Relaxed structures from a DFT study of a Si vacancy near the interface of SiO2 on 4H-SiC(1-100)

They can include metastable forms and reference structures, such as a clean host or a free molecule. Learned potentials proposed many of the starting structures, and made any amorphous part.

A periodic cell (C160H8O138Si223, charge -4), relaxed in HSE06:
529
Lattice="12.3112 10.0772 0 -12.3112 10.0772 0 -0.1149 0.7693 25.09" pbc="T T T"
Si -4.679 5.16 0.212
Si 4.526 5.258 0.199
C -4.541 7.058 0.21
C 7.772 7.068 0.206
C -7.696 7.19 0.167
C 4.611 7.194 0.17
H -9.273 10.009 0.199
H 3.047 10.052 0.191
Si -4.699 15.234 0.216
Si 4.534 15.361 0.191
Si 1.493 5.297 0.332
C 1.488 7.195 0.25
Si 1.479 15.366 0.335
C 1.494 17.248 0.255
Si -1.555 5.14 0.38
C -1.565 7.032 0.383
Si -1.568 15.212 0.382
C -1.562 17.105 0.382
Si 3.06 2.747 1.115
C -3.157 4.532 1.145
Si -6.134 7.783 1.072
Si 6.176 7.764 1.073
Si -6.251 12.739 1.139
Si 3.033 12.855 1.141
C -3.157 14.609 1.145
C 6.077 14.645 1.061
C -6.235 14.65 1.052
Si -0.002 2.638 1.184
Si -3.121 2.687 1.247
C -0.007 4.531 1.183
C 3.03 4.674 1.177
Si 9.217 7.747 1.216
Si -9.249 7.759 1.157
Si -3.092 7.757 1.215
Si -0.026 7.757 1.202
Si 3.056 7.764 1.151
C -9.274 9.597 1.216
C -6.122 9.641 1.166
C -3.102 9.645 1.203
C -0.067 9.637 1.218
C 3.051 9.637 1.206
C 9.193 9.646 1.202
C 6.171 9.656 1.174
Si -0.015 12.72 1.184
Si 6.099 12.761 1.156
C -0.006 14.606 1.19
C 3.04 14.748 1.193
Si -0.027 17.834 1.203
C -0.08 19.706 1.211
Si -3.139 12.757 1.255
C -7.778 12.095 1.743
C 1.523 2.075 2.033
Si -7.725 10.34 2.021
Si 4.598 10.264 2.047
C 1.538 12.161 2.044
C 4.556 12.17 2.017
C -1.575 2.076 2.085
Si -10.794 10.27 2.06
Si -4.65 10.269 2.111
Si -1.583 10.262 2.119
Si 1.51 10.266 2.061
Si 7.665 10.259 2.109
Si 10.728 10.26 2.116
C -4.672 12.154 2.082
C -1.556 12.155 2.089
C 7.633 12.158 2.081
C 6.188 7.124 2.841
Si -6.198 5.219 2.885
Si -3.125 5.207 2.93
Si 6.074 5.185 2.902
C -6.157 7.106 2.861
C 3.027 7.15 2.908
Si -3.142 15.274 2.936
C 3.062 17.199 2.933
Si -0.007 5.187 2.963
Si 3.089 5.219 2.964
C -3.1 7.097 2.958
C -0.028 7.096 2.954
Si -0.025 15.274 2.963
Si 3.052 15.326 2.961
C -3.089 17.178 2.96
C -0.018 17.168 2.955
Si -1.574 2.7 3.846
Si 1.569 2.68 3.836
C -4.667 4.586 3.809
C -1.585 4.588 3.821
C 1.516 4.59 3.843
C 4.594 4.797 3.806
Si -4.646 7.74 3.813
Si -1.561 7.729 3.841
Si 1.521 7.74 3.821
Si 4.609 7.668 3.787
Si 7.666 7.727 3.808
Si -7.701 7.783 3.786
C -10.807 9.612 3.822
C -7.708 9.639 3.804
C -4.635 9.6 3.849
C 1.502 9.635 3.837
C 4.6 9.611 3.816
Si -1.555 12.777 3.85
Si 1.525 12.777 3.827
Si 4.576 12.779 3.806
Si 7.649 12.777 3.839
C -4.661 14.664 3.809
C -1.573 14.666 3.825
C 4.591 14.666 3.812
Si -1.556 17.807 3.842
Si 1.523 17.829 3.827
C -1.571 9.617 3.87
C 7.676 9.622 3.862
C 10.742 9.617 3.868
Si -4.7 12.757 3.857
C 1.52 14.665 3.85
Si -0.005 0.201 4.716
C -0.063 2.088 4.704
Si 3.058 10.245 4.7
Si 6.122 10.247 4.709
Si -9.252 10.314 4.696
Si -6.185 10.314 4.707
Si -3.122 10.274 4.73
Si -0.028 10.261 4.727
Si 9.21 10.258 4.737
C 3.054 12.148 4.706
C 6.11 12.147 4.697
C -3.065 12.162 4.716
C -0.008 12.157 4.719
C 9.187 12.155 4.724
C -9.431 12.074 4.802
C -6.023 12.075 4.799
Si 4.593 5.197 5.535
Si -4.649 5.225 5.586
Si -1.565 5.22 5.595
Si 1.528 5.21 5.604
C -7.71 7.112 5.575
C -4.642 7.11 5.595
C -1.564 7.112 5.617
C 1.516 7.119 5.612
C 4.6 7.136 5.615
C 7.668 7.116 5.594
Si -4.669 15.286 5.576
Si -1.579 15.297 5.598
Si 1.508 15.303 5.618
Si 4.592 15.305 5.582
C -1.56 17.19 5.618
C 1.516 17.19 5.615
Si -9.262 12.757 6.417
Si -6.186 12.756 6.412
Si -0.017 2.697 6.472
C -3.105 4.591 6.484
C -0.039 4.594 6.498
C 3.056 4.59 6.498
Si -9.244 7.748 6.479
Si -3.107 7.749 6.483
Si -0.024 7.736 6.494
Si 3.069 7.736 6.482
Si 6.128 7.739 6.473
Si -6.181 7.75 6.47
C -9.254 9.608 6.488
C -6.184 9.61 6.491
C -3.102 9.633 6.507
C -0.031 9.628 6.505
C 3.043 9.632 6.488
C 6.139 9.633 6.489
C 9.219 9.629 6.51
Si -3.116 12.773 6.484
Si -0.036 12.781 6.484
Si 3.045 12.776 6.469
Si 6.126 12.775 6.456
Si 9.214 12.779 6.489
C -6.189 14.663 6.47
C -3.106 14.67 6.485
C -0.041 14.67 6.502
C 3.055 14.666 6.498
C 6.122 14.661 6.467
Si -3.107 17.815 6.483
Si -0.024 17.825 6.496
C -0.021 19.709 6.499
Si -7.72 10.261 7.335
Si 4.591 10.252 7.347
C -7.721 12.146 7.334
C 4.59 12.15 7.329
C -1.56 2.087 7.399
C 1.486 2.086 7.398
Si -10.784 10.279 7.355
Si -4.656 10.28 7.354
Si -1.567 10.267 7.387
Si 1.505 10.26 7.368
Si 7.676 10.261 7.364
Si 10.763 10.268 7.385
C -4.634 12.164 7.398
C -1.558 12.165 7.402
C 1.498 12.155 7.361
C 7.666 12.155 7.355
C -6.166 7.107 8.249
Si -6.189 15.289 8.212
Si 6.124 15.3 8.227
Si -3.1 5.228 8.253
Si -0.044 5.219 8.269
Si 3.056 5.21 8.258
C -3.101 7.12 8.268
C -0.038 7.116 8.29
C 3.06 7.113 8.28
C 6.149 7.113 8.253
Si -3.107 15.299 8.252
Si -0.051 15.302 8.275
Si 3.055 15.298 8.276
C -3.099 17.196 8.27
C -0.035 17.194 8.29
C 3.063 17.185 8.276
Si 1.481 2.695 9.127
C -4.653 4.592 9.094
Si -7.688 7.735 9.133
Si 1.515 7.736 9.145
Si 4.623 7.723 9.132
Si 7.675 7.743 9.143
Si -4.638 7.752 9.141
C -7.713 9.612 9.126
C -4.629 9.633 9.145
C 4.598 9.612 9.121
C 7.684 9.631 9.144
Si -7.717 12.774 9.057
Si -4.64 12.784 9.125
Si 1.486 12.772 9.118
Si 4.594 12.778 9.07
Si 7.667 12.783 9.112
C -4.653 14.674 9.104
C 1.489 14.661 9.149
Si 1.517 17.824 9.143
Si -1.555 2.71 9.176
C -1.584 4.604 9.209
C 1.488 4.588 9.154
C 4.609 4.591 9.168
Si -1.581 7.748 9.173
C -10.809 9.628 9.155
C -1.555 9.637 9.176
C 1.5 9.627 9.156
C 10.761 9.637 9.175
Si -1.562 12.788 9.179
C -1.584 14.681 9.213
C 4.61 14.665 9.167
Si -1.579 17.825 9.173
C -9.259 12.122 9.916
C 3.054 12.119 9.906
Si -9.249 10.228 9.994
Si 3.061 10.222 9.995
Si -6.182 10.266 9.98
Si -3.098 10.276 10.036
Si 6.131 10.26 9.979
Si 9.221 10.273 10.033
C -6.201 12.146 9.964
C 6.111 12.144 9.952
C -3.106 12.158 10.039
C 9.196 12.156 10.018
C -0.022 2.097 10.124
Si -0.025 10.268 10.074
C -0.012 12.173 10.108
Si -0.017 20.349 10.074
Si -4.661 5.235 10.831
Si -4.662 15.31 10.834
Si 1.482 5.233 10.903
C -7.644 7.111 10.93
C -4.63 7.133 10.935
C 1.516 7.126 10.934
C 4.666 7.112 10.931
C 7.683 7.134 10.938
Si 1.481 15.312 10.905
C 1.518 17.201 10.931
Si 4.647 5.215 10.961
Si -1.595 5.256 11.005
C -1.602 7.15 10.99
Si -1.598 15.333 11.009
Si 4.649 15.297 10.966
C -1.6 17.228 10.991
Si -9.277 12.774 11.597
Si 3.035 12.774 11.593
C 3.032 4.586 11.738
Si -6.242 12.752 11.698
Si 6.07 12.752 11.693
C 3.033 14.661 11.733
C -3.192 4.564 11.776
Si 3.11 7.691 11.764
Si -6.135 7.807 11.821
Si -0.032 7.76 11.8
Si 6.176 7.803 11.82
C -9.237 9.567 11.791
C 3.075 9.566 11.787
C -6.171 9.679 11.758
C -3.089 9.696 11.836
C 6.139 9.678 11.753
C 9.223 9.697 11.831
Si -3.099 12.765 11.793
Si 9.209 12.763 11.779
C -3.192 14.644 11.787
C 6.208 14.624 11.846
Si -0.03 17.838 11.8
Si 3.111 17.773 11.763
Si -0.018 2.75 11.919
C -0.05 4.648 11.922
Si -3.137 7.82 11.863
C -0.019 9.624 11.882
Si -0.013 12.826 11.912
C -6.104 14.626 11.851
C -0.047 14.723 11.922
Si -3.137 17.897 11.862
C -0.019 19.701 11.883
Si -7.719 10.281 12.637
Si 4.593 10.279 12.632
C 1.616 12.128 12.643
C -7.796 12.172 12.587
C -4.707 12.203 12.636
C 4.516 12.17 12.577
C 7.602 12.201 12.624
C -1.581 2.089 12.716
C 1.613 2.054 12.651
Si -10.74 10.226 12.674
Si 1.57 10.222 12.672
Si -4.663 10.336 12.658
Si 7.65 10.335 12.652
C -1.571 12.166 12.718
Si -1.55 10.294 12.78
Si 10.762 10.294 12.778
O -3.616 4.94 13.133
O -3.618 15.022 13.143
O 3.273 6.925 13.225
O 3.277 16.999 13.222
O -0.081 7.103 13.307
O -0.075 17.176 13.306
Si 2.979 5.334 13.43
Si 2.984 15.41 13.428
O -5.924 7.508 13.458
O 6.385 7.514 13.458
O -3.338 7.57 13.502
Si -5.161 14.522 13.5
Si 7.153 14.521 13.497
O -3.337 17.652 13.502
Si 0.077 5.506 13.595
Si 0.083 15.581 13.599
H -1.658 2.473 13.74
H -1.627 12.55 13.744
O 2.119 2.521 13.937
O 2.123 12.599 13.928
O -4.995 12.915 13.877
O 7.314 12.912 13.866
H -7.681 9.835 14.046
H 4.632 9.837 14.042
Si -8.554 12.859 14.107
Si 3.761 12.858 14.101
O 1.555 5.25 14.182
O -10.587 9.731 14.217
O -4.698 9.734 14.18
O 1.73 9.727 14.214
O 7.611 9.738 14.175
O 1.563 15.322 14.181
O 3.986 4.407 14.321
Si -4.651 8.108 14.319
Si 7.659 8.111 14.318
O 3.994 14.482 14.313
O -1.488 9.84 14.364
O 10.819 9.838 14.362
O -5.671 5.115 14.843
O -0.928 5.094 14.796
O -5.687 15.195 14.841
O -0.911 15.172 14.81
O -8.121 12.175 15.482
O 4.19 12.173 15.477
O 2.796 7.756 15.746
Si 1.767 9.015 15.654
O 2.791 17.835 15.741
Si 1.763 19.095 15.654
O -4.647 7.84 15.919
O 7.661 7.844 15.917
Si -1.121 9.429 15.886
Si -1.124 19.505 15.883
O 0.243 8.545 15.963
O 0.24 18.622 15.964
Si -0.981 4.689 16.355
O -7.235 6.425 16.439
Si -0.965 14.768 16.37
Si -6.205 15.247 16.36
Si 6.105 15.251 16.357
O -1.297 3.105 16.451
O 5.083 6.427 16.454
O -1.283 13.184 16.462
O -2.346 8.696 16.612
O -2.346 18.766 16.609
O -10.022 10.109 16.746
O 2.294 10.111 16.741
Si -8.32 7.544 16.819
Si 3.995 7.543 16.827
O -0.793 10.711 16.796
O 11.511 10.71 16.794
Si -8.119 12.932 16.908
Si 4.197 12.928 16.903
O 5.481 13.88 16.947
O -6.834 13.883 16.958
O 2.948 3.866 17.102
O 0.442 4.938 17.124
O -2.194 5.451 17.082
O -7.68 9.041 17.075
O 4.635 9.041 17.079
O 2.955 13.94 17.108
O -2.176 15.533 17.096
O -4.897 5.286 17.247
Si -3.801 8.367 17.234
Si 8.511 8.364 17.231
O 0.454 15.011 17.151
O -4.88 15.351 17.228
Si -0.62 2.048 17.469
Si -0.609 12.122 17.477
O 0.928 2.44 17.708
Si -8.712 10.162 17.707
Si 3.601 10.161 17.707
O 0.94 12.509 17.719
Si 1.523 3.942 17.835
O -8.127 11.661 17.919
O 4.192 11.659 17.915
Si 1.536 14.009 17.853
Si -3.522 5.54 18.001
O -4.528 9.645 17.972
O 7.791 9.645 17.97
Si -3.516 15.613 17.999
O 3.271 7.127 18.217
O 3.269 17.201 18.21
O -3.634 7.148 18.326
O -3.64 17.221 18.322
O -1.281 2.156 18.927
O -1.269 12.23 18.935
O -3.447 4.37 19.136
O -3.444 14.443 19.132
O -9.104 9.611 19.178
O 3.204 9.615 19.178
O 1.788 4.364 19.363
O 1.815 14.411 19.387
Si -4.303 10.214 19.514
Si 8.019 10.209 19.512
Si -8.96 8.033 19.553
Si 3.343 8.038 19.56
O -2.732 9.816 19.648
O 9.589 9.801 19.646
O -4.438 11.877 19.781
O 7.882 11.873 19.781
O -7.481 7.785 20.13
O 4.819 7.795 20.147
O -0.61 8.21 20.334
Si -3.774 13.345 20.317
Si 8.541 13.343 20.316
O 2.079 7.643 20.449
O -0.593 18.276 20.362
Si -1.037 2.193 20.531
O -5.308 9.325 20.474
O 7.006 9.327 20.47
Si -1.04 12.264 20.541
O 2.095 17.714 20.453
Si -1.645 9.398 20.768
Si -1.632 19.474 20.77
Si 1.191 4.393 20.869
Si 1.211 14.438 20.891
O 0.18 3.133 20.994
O 0.368 5.79 21.022
O 11.529 10.756 21.044
O 0.183 13.196 21.014
O 0.412 15.846 21.048
O -2.418 2.819 21.084
Si 0.61 7.392 21.07
Si -6.212 8.08 21.09
Si 6.103 8.083 21.089
O -0.791 10.752 21.058
O -2.42 12.898 21.083
Si 0.633 17.454 21.084
O 6.926 6.694 21.245
O -5.392 6.688 21.258
O -4.543 14.287 21.417
O 7.764 14.277 21.422
O 2.414 4.226 21.924
O -2.627 8.962 21.956
O 9.697 8.977 21.963
O 2.432 14.233 21.96
Si -4.519 5.659 22.181
Si -4.514 15.745 22.177
O -3.075 6.428 22.332
O -3.068 16.519 22.321
O -6.86 8.356 22.524
O 5.477 8.369 22.532
O 0.621 7.957 22.56
O 0.66 17.991 22.584
Si -2.935 7.88 23.089
O 2.939 8.975 23.129
Si -2.924 17.963 23.088
O -9.371 9.011 23.152
Si 2.701 4.56 23.5
Si 2.743 14.59 23.52
O -4.988 5.462 23.724
Si 1.413 8.804 23.676
Si 4.471 8.932 23.652
Si -7.83 8.964 23.654
O -11.572 10.299 23.699
O 0.782 10.32 23.708
O -7.297 10.508 23.745
O -4.974 15.565 23.715
Si 1.416 18.886 23.687
O 4.076 5.436 23.753
O 4.969 10.498 23.753
O 4.092 15.497 23.764
O 1.435 5.518 23.879
O -4.317 8.196 23.91
O 8.015 8.228 23.915
O -4.615 10.922 23.87
O -1.795 10.935 23.913
O 10.477 10.933 23.912
O 7.642 10.973 23.882
O 1.455 15.495 23.92
H -1.642 5.504 24.054
O -1.666 8.103 24.063
H -1.624 15.577 24.056
O -1.649 18.172 24.061
O 2.712 3.303 24.515
Si -0.345 1.034 24.6
Si -0.318 11.114 24.6
Si -6.09 11.214 24.581
Si 6.169 11.193 24.585
Si -3.221 11.272 24.634
Si 9.063 11.275 24.635
O 2.863 13.338 24.577
O -6.146 12.828 24.697
O -0.141 2.65 24.783
O -0.078 12.731 24.788
O 5.959 12.803 24.761
O -3.183 12.89 24.837
O 9.067 12.896 24.833
